Calculated properties

[HISS] diamond-cubic Ge in Fd-3m, P on Ge's site next to a vacancy of Ge, net spin 1 μB at charge 0 and 0 μB at charge -1 (remark: the spin is unsure; a lower electronic state was found; such values missed their lab check): free-to-bound emission linewidth at 0 K (electron capture in charge state 0) = 0.11 eV, emission bandwidth at 0 K for hole capture by a center of charge -1 = 0.10 eV
[r²SCAN] hexagonal La2O3, Sn substituting for La, total magnetic moment 1 μB for q = 0 and 0 μB for q = -1 (remark: one charge is never the lowest (negative U); such values missed their lab check): free-to-bound emission linewidth at 0 K (electron capture in charge state 0) = 0.51 eV